ωB97X-D3(BJ) run on the transition state of the gas-phase protolysis Ta(CH3)3Cl2 + CH3CH2OH → Ta(CH3CH2O)(CH3)3Cl + HCl, singlet path finished: r(Ta–Cl) for the bond being broken = 2.98 Å, Ta–Cl Mayer BO (bond being broken) = 0.34, r(H–O) for the bond being broken = 1.24 Å, H–O Mayer BO (bond being broken) = 0.36, Ta-O distance (forming bond) = 2.02 Å, BO_Mayer(Ta–O) of the forming bond = 0.74
ωB97X-D3(BJ) run on the gas-phase protolysis Ta(CH3)Cl4 + HCl → TaCl5 + CH4 finished: length of the new tantalum–chlorine bond in the first reaction product = 2.27 Å, Ta-Cl Mayer BO (bond formed, product 1) = 1.22, Hirshfeld partial charge on the Ta atom of the first product = 0.61 e, H–C internuclear separation for the new bond in the second-listed product = 1.10 Å, Mayer bond order of the new H-C bond in the second product = 1.00
ωB97X-D3(BJ) run on metathesis reaction Ta(CH₃)Cl₄ + Al(CH₃)₃ → Ta(CH₃)₂Cl₃ + Al(CH₃)₂Cl in the gas phase finished: length of the reacting Ta–Cl bond in the first reactant = 2.28 Å, Mayer bond order of the reacting Ta-Cl bond in the first reactant = 1.19, Hirshfeld partial charge on the Ta atom of the first reactant = 0.63 e, length of the aluminum–carbon bond that reacts in the second reactant = 1.96 Å, Al–C Mayer bond order in the second reactant (reacting bond) = 1.05, q(Al) (Hirshfeld, second reactant) = 0.59 e
ωB97X-D3(BJ) run on transition state for the gas-phase protolysis reaction Ta(CH₃O)(CH₃)₃Cl + CH₃OH → Ta(CH₃O)₂(CH₃)₃ + HCl, on the singlet potential energy surface finished: r(Ta–Cl) for the bond being broken = 3.13 Å, Ta–Cl Mayer BO (bond being broken) = 0.28, r(H–O) for the bond being broken = 1.23 Å, H–O Mayer BO (bond being broken) = 0.38, Ta-O distance (forming bond) = 2.05 Å, BO_Mayer(Ta–O) of the forming bond = 0.69
ωB97X-D3(BJ) run on reactant complex (RC) of the protolysis Ta(NH₂)Cl₄(g) + NH₃(g) → Ta(NH₂)₂Cl₃(g) + HCl(g), spin singlet finished: distance between the Ta and Cl atoms whose bond is broken in the reaction = 2.36 Å, Mayer bond order (MBO) of the Ta–Cl bond cleaved during the reaction = 1.05, distance between the H and N atoms whose bond is broken in the reaction = 1.02 Å, Mayer bond order (MBO) of the H–N bond cleaved during the reaction = 0.95, d(Ta–N) for the bond formed by the reaction = 2.36 Å, Ta-N Mayer bond order (bond formed by the reaction) = 0.42